Computed values

At the MACE-MPA-0 (machine-learned potential) level, a neutral calcium vacancy (VCa) in anhydrite (CaSO4) [#63] (48-atom simulation cell, with respect to the elemental phases) shows a defect formation enthalpy ΔH_f of 9.0 eV.
At the r2SCAN meta-GGA level, a neutral aluminum vacancy (VAl) in monoclinic AlGa3O6 [#8] (40-atom simulation cell, with respect to the elemental phases) (remark: doubtful: it includes the strain energy of another functional's geometry) shows a defect formation enthalpy ΔH_f of 12.8 eV.
According to PBEsol+D3, a neutral S-on-Si antisite in tetragonal SiS2 [I-42d] (24-atom cell, Si-rich) (remark: doubtful: it includes the strain energy of another functional's geometry) has a defect formation enthalpy ΔH_f of 5.0 eV.
According to r2SCAN meta-GGA, a neutral tin-on-iridium antisite defect (SnIr) (site 2 of 2) in monoclinic SnIr3O8 [#10] (24-atom simulation cell, with respect to the elemental phases) (remark: doubtful: it includes the strain energy of another functional's geometry) has a defect formation enthalpy ΔH_f of -1.7 eV.
At the GGA-PBEsol level, a neutral Te vacancy (next to 2 Hg and 4 Pb) in Pb3HgSeTe3 [Amm2] (32-atom cell, from the pure elements) shows a defect formation enthalpy ΔH_f of 1.4 eV.
At the DFT-LDA level, a neutral nitrogen vacancy (VN) (next to 2 Al and 4 Sc) in orthorhombic AlScN2 [#65] (32-atom supercell under +1.6% (110) biaxial strain ({100} of the parent cubic lattice), pure-element chemical potentials) (remark: doubtful: it includes the strain energy of another functional's geometry) shows a defect formation enthalpy ΔH_f of 4.2 eV.
At the GGA-PBEsol level, the neutral tin self-interstitial (Sn_i) in rhombohedral Sn2ZnMgO6 [#146] (40-atom simulation cell, with respect to the elemental phases) (remark: doubtful: it includes the strain energy of another functional's geometry) shows a defect formation enthalpy ΔH_f of 5.5 eV.
According to PET-OMat-S (machine-learned potential), a neutral nitrogen vacancy (VN) (next to 3 Al and 3 Y) in trigonal AlInYN3 [#156] (24-atom simulation cell, with respect to the elemental phases) has a defect formation enthalpy ΔH_f of 3.7 eV.
According to SevenNet-0+D3(BJ) (machine-learned potential), a neutral sodium vacancy (VNa) in rock-salt NaF [#225] (supercell of 32 atoms, under fluorine-rich conditions) has a defect formation enthalpy ΔH_f of 0.0 eV.
According to GGA-PBEsol, a neutral aluminum vacancy (VAl) (site 2 of 2) in dhcp Al [#194] (48-atom simulation cell, with respect to the elemental phases) (remark: doubtful) has a defect formation enthalpy ΔH_f of 0.7 eV.
At the PBEsol+D3 level, a neutral oxygen vacancy (VO) (next to 2 Si) in bridgmanite (MgSiO3) (40-atom simulation cell, with respect to the elemental phases) (remark: doubtful: it includes the strain energy of another functional's geometry) shows a defect formation enthalpy ΔH_f of 6.7 eV.
According to revTPSS, a neutral Si-on-Ge antisite (site 4 of 4) in SnSiGe2 [P1] (32-atom cell, from the pure elements) (remark: doubtful: it includes the strain energy of another functional's geometry) has a defect formation enthalpy ΔH_f of 0.2 eV.
At the GGA-PBE level, a neutral oxygen interstitial (O_i) in L12 Zn3Mn (supercell of 32 atoms, under manganese-rich conditions) (remark: not the ground state) shows a defect formation enthalpy ΔH_f of -1.2 eV.
At the GGA-PBE level, a neutral silicon-on-tungsten antisite defect (SiW) in tetragonal WSi2 (supercell of 27 atoms, under silicon-rich conditions) (remark: doubtful: it includes the strain energy of another functional's geometry) shows a defect formation enthalpy ΔH_f of 3.8 eV.
At the AM05 level, a neutral silicon-on-magnesium antisite defect (SiMg) in orthorhombic ZnMgSiO4 [#74] (28-atom simulation cell, with respect to the elemental phases) (remark: doubtful: it includes the strain energy of another functional's geometry) shows a defect formation enthalpy ΔH_f of 4.7 eV.
At the GGA-PBEsol level, a neutral N vacancy (site 3 of 4) in GeSi2N4 [R3m] (28-atom cell, from the pure elements) shows a defect formation enthalpy ΔH_f of 4.4 eV.
At the PET-OMat-S+D3(BJ) (machine-learned potential) level, a neutral Bi vacancy in BiSbTe3 [R3m] (35-atom cell, from the pure elements) shows a defect formation enthalpy ΔH_f of 1.7 eV.
According to r2SCAN meta-GGA, a neutral boron interstitial (B_i) in ThCr2Si2-type Pd2BaAs2 (25-atom simulation cell, with respect to the elemental phases) (remark: doubtful: it includes the strain energy of another functional's geometry) has a defect formation enthalpy ΔH_f of 0.8 eV.
According to GGA-PBEsol, a neutral molybdenum vacancy (VMo) in rhombohedral MoW6Ta [#166] (32-atom simulation cell, with respect to the elemental phases) has a defect formation enthalpy ΔH_f of 4.2 eV.
According to DFT-LDA, a neutral gallium vacancy (VGa) (site 2 of 3) in trigonal AlGaP2 [#156] (36-atom simulation cell, with respect to the elemental phases) (remark: doubtful) has a defect formation enthalpy ΔH_f of 4.4 eV.
According to PET-OMat-S (machine-learned potential), a neutral Ta vacancy in TaWMo2N4 [P2/m] (32-atom cell, from the pure elements) has a defect formation enthalpy ΔH_f of 1.8 eV.
According to GGA-PBEsol, a neutral Cu vacancy in KCuO [I4/mmm] (36-atom cell, from the pure elements) has a defect formation enthalpy ΔH_f of 1.2 eV.
At the r2SCAN meta-GGA level, a neutral N interstitial in W2B [I4/mcm] (under -2% of biaxial strain in the (001) plane, 24-atom cell, B-rich) shows a defect formation enthalpy ΔH_f of 2.8 eV.
At the PET-MAD-S 1.6 (machine-learned potential) level, a neutral Hf vacancy in HfZrSe2Te2 [P3m1] (24-atom cell, from the pure elements) (remark: doubtful: it includes the strain energy of another functional's geometry) shows a defect formation enthalpy ΔH_f of 5.3 eV.
At the DFT-LDA level, the neutral silicon self-interstitial (Si_i) in orthorhombic GeSi3 [#38] (+0.75% biaxial (11-20) strain, 32-atom supercell, Ge-rich conditions) (remark: doubtful: it includes the strain energy of another functional's geometry) shows a defect formation enthalpy ΔH_f of 2.8 eV.
At the GGA-PBE level, a neutral carbon interstitial (C_i) in CsCl-type SiRu (supercell of 32 atoms, under ruthenium-rich conditions) (remark: doubtful: it includes the strain energy of another functional's geometry) shows a defect formation enthalpy ΔH_f of 4.1 eV.
At the GGA-PBEsol level, a neutral N vacancy (site 1 of 3) in Hf4N3 [R3m] (28-atom cell, Hf-rich) shows a defect formation enthalpy ΔH_f of 0.0 eV.
At the PET-OMat-S+D3(BJ) (machine-learned potential) level, a neutral zinc vacancy (VZn) in rhombohedral ZnHgTe2 [#160] (28-atom supercell under +2.4% (0001) biaxial strain ({111} of the parent cubic lattice), pure-element chemical potentials) shows a defect formation enthalpy ΔH_f of 1.7 eV.
At the GGA-PBE level, a neutral oxygen interstitial (O_i) in rhombohedral Sb [#166] (32-atom simulation cell, with respect to the elemental phases) (remark: doubtful) shows a defect formation enthalpy ΔH_f of -0.9 eV.
According to PET-OMat-S (machine-learned potential), a neutral palladium vacancy (VPd) (site 1 of 3) in D023 TlPd3 (supercell of 32 atoms, under palladium-rich conditions) has a defect formation enthalpy ΔH_f of 0.9 eV.
At the GGA-PBE level, a neutral copper vacancy (VCu) (next to 1 As, 4 Cu and 4 Sb) in tetragonal Cu4SbAs [#99] (24-atom simulation cell, with respect to the elemental phases) shows a defect formation enthalpy ΔH_f of 0.0 eV.
According to SevenNet-0 (machine-learned potential), a neutral rubidium vacancy (VRb) in orthorhombic AuRbSe [#63] (24-atom supercell at +1.6% equibiaxial strain parallel to (100), pure elements as reservoirs) has a defect formation enthalpy ΔH_f of 1.8 eV.